Calculated properties

Compound & Symmetry & Case & Method & Remark & Result & experimental value \\
\hline
γ-Ni2SiO4 & - & AFM, alternating (001) planes & DFT-PBEsol & - & density 5.389 g/cm³; mean distance to the nearest neighbour 1.774 Å & Ni2SiO4 (spinel, Fd-3m): density 5.35 g/cm³ (298 K, X-ray) \\
rutile NiF2 & P42/mnm & -1.6% biaxial strain in the (001) plane & DFT-r2SCAN & - & magnetic moment 0.0 μB/atom & - \\
trigonal Pb3S2Se & P-3m1, No. 164 & - & PET-MAD-S 1.6 (machine-learned potential) & - & formation energy -0.7 eV/atom & - \\
rhombohedral Mg2HfGeO6 & R3, No. 146 & with the lattice vectors of Mg2TiGeO6 & r²SCAN0 & - & computed smallest direct gap 7.781 eV & - \\
Sn2BiPCl2 & - & two-dimensional (2D) nanosheet & DFT-PBEsol & doubtful & ionization potential 4.5 eV & - \\
orthorhombic PbZrO3 & Amm2, No. 38 & - & AM05 & doubtful: it includes the strain energy of another functional's geometry & energy relative to the Pnma structure 8.62 meV/atom & - \\
tetragonal SnWO5 & I4mm, No. 107 & at 10 GPa & DFT-PBEsol & - & computed smallest direct gap 2.426 eV & - \\
Sn2Si6CGe7 & P3m1 & - & PET-OMat-S (machine-learned potential) & - & shear modulus (Hill average) 31.11 GPa; Young's modulus (Hill average) 80.83 GPa; elastic constant C11 107.2 GPa; elastic constant C12 51.09 GPa; elastic constant C13 34.24 GPa; elastic constant C33 152.7 GPa & - \\
Pb4C3Ge & P-4m2 & +1.5% biaxial strain in the (001) plane & revPBE+D3(BJ) & doubtful & density of states within about 0.2 eV of the Fermi level 0.221 states/eV per atom; energy relative to the unstrained cell 2.810 meV/atom & - \\
trigonal WMo2ReS8 & P3m1, No. 156 & +1% equibiaxial strain in (0001) & optB88-vdW & doubtful: the average over energy may be far from the value at the Fermi level itself, and can even change the other way & density of states within about 0.4 eV of the Fermi level 0.261 states/eV per atom & - \\
orthorhombic Li3Ag3Sn2 & Pmm2, No. 25 & -4.5% equibiaxial strain in (001) & DFT-PBE & - & lattice constant a 4.563 Å; lattice constant b 5.859 Å; lattice constant c 5.263 Å; density 6.867 g/cm³; mean distance to the nearest neighbour 2.808 Å; shortest distance from Li to its first shell of neighbours 2.778 Å & - \\
tetragonal W2AuAl5 & P4/mmm, No. 123 & +1.5% equibiaxial strain in (001) & DFT-PBE & - & volume 16 Å³/atom & - \\